{"compound": "CuIr", "space_group": "R-3m", "method": "GGA-PBEsol", "near-Fermi-level density of states (DOS, window half-width ≈ 0.4 eV) [states/eV per atom]": 0.986}